We ran revPBE0 on an iridium-for-silicon substitution in epsilon-iron monosilicide (25% Ir) (remark: doubtful: the moment doesn't fit the electron count, so bands are partly filled on this k-mesh) and found that its theoretical gap between filled and empty levels is 0.000 eV, its net spin moment of the cell is 9.667 μB and its largest spin moment on one atom is 2.629 μB.

We ran rev-vdW-DF2 on a neutral missing oxygen atom (site 1 of 3) in CuBa4NaC2O10 (I-42m, tetragonal) (36-atom cell) and found that its theoretical gap between filled and empty levels is 0.448 eV.

When an iodine-for-sulfur substitution (site 3 of 3) in hafnium trisulfide (P21/m, monoclinic) (1 in 24) is calculated with HSE06+D3(BJ), the theoretical gap between filled and empty levels is 0.000 eV.

When a neutral missing arsenic atom (site 2 of 5) in Al3Ga3As5Sb (Pm, monoclinic) (24-atom cell) is calculated with HSE06, the theoretical gap between filled and empty levels is 0.000 eV.

We ran HSE06 on a neutral native antimony interstitial in RbSbTe2 (R3m, rhombohedral) (28-atom cell) and found that its theoretical gap between filled and empty levels is 0.000 eV.

When a sodium-for-iron substitution in iron trigallide (P42/mnm, tetragonal) (1 in 8) is calculated with r²SCAN (remark: doubtful), the theoretical gap between filled and empty levels is 0.000 eV.

We ran SOGGA on a 2D sheet of plutonium trichloride and found that its theoretical gap between filled and empty levels is 0.000 eV.

When the neutral hydrogen interstitial in Sn3Si5C2Ge6 (P1, triclinic) (32-atom cell) is calculated with rMS-RPBEl, the theoretical gap between filled and empty levels is 0.000 eV.

When Bi substituting for Te in Sc2Se2Te (Immm) (1 in 9) is calculated with MS-PBEl, the theoretical gap between filled and empty levels is 0.157 eV.

When Bi substituting for Ta in a sheet of TaTe2 (1 in 12) is calculated with HSE06, the theoretical gap between filled and empty levels is 0.000 eV.

When Hf substituting for Co in B20 CoSi (P213) (1 in 16) is calculated with HSE06, the theoretical gap between filled and empty levels is 0.000 eV.

We ran PBEsol on Sn substituting for Ga in GeGa2O4 (Ama2) (1 in 12) and found that its theoretical gap between filled and empty levels is 0.490 eV.

When U2RbKO6 (Fm-3m, cubic) is calculated with HSE06, the theoretical gap between filled and empty levels is 3.445 eV and the largest spin moment on one atom is 1.068 μB.

When a lead-for-tungsten substitution in 2H-tungsten ditelluride (1 in 8) is calculated with r²SCAN (remark: doubtful: the moment doesn't fit the electron count, so bands are partly filled on this k-mesh), the theoretical gap between filled and empty levels is 0.000 eV.

We ran HSE06 on a neutral missing gallium atom (site 6 of 6) in Ga6P2AsSb3 (P1, triclinic) (24-atom cell) and found that its theoretical gap between filled and empty levels is 0.000 eV.

We ran HSE06 on a zirconium-for-hafnium substitution (site 1 of 3) in Zn4RuHf5 (P4/mmm, tetragonal) (1 in 20) and found that its theoretical gap between filled and empty levels is 0.000 eV.

When a neutral native bromine interstitial in VRbOBr4 (C2, monoclinic) (28-atom cell) is calculated with HSE06+D3(BJ), the theoretical gap between filled and empty levels is 1.473 eV and the net spin moment of the cell is 1 μB.

We ran HSE06 on a neutral missing nitrogen atom (site 3 of 4) in GaIn6ScN8 (C2/m, monoclinic) (32-atom cell) and found that its theoretical gap between filled and empty levels is 0.000 eV.

When a zinc-for-copper substitution in Hg2CuBSe4 (I-4, tetragonal) (1 in 5) is calculated with BLYP, the theoretical gap between filled and empty levels is 0.000 eV.

We ran HSE06 on an aluminum-for-zinc substitution (6-fold site) in VZn2O4 (Imma, orthorhombic) (1 in 8) and found that its theoretical gap between filled and empty levels is 0.000 eV, its net spin moment of the cell is 5 μB and its largest spin moment on one atom is 1.064 μB.

When Sc substituting for Ti in TiSiC2 (Pmc21) (1 in 8) is calculated with r²SCAN, the theoretical gap between filled and empty levels is 0.000 eV.

We ran SCAN+rVV10 on Hg substituting for Ga (site 2 of 3) in In2Ga5Sb7 (I-4m2) (1 in 10) and found that its theoretical gap between filled and empty levels is 0.000 eV.

When neutral antisite germanium on the silicon sublattice (next to 2 Ge and 2 Si) in SiGe (R3, rhombohedral) (32-atom cell) is calculated with GAM, the theoretical gap between filled and empty levels is 0.000 eV.

We ran DD-PBE0 on a neutral missing arsenic atom (8-fold site) in Mg4CsAs3 (P4/mmm, tetragonal) (32-atom cell) and found that its theoretical gap between filled and empty levels is 0.000 eV.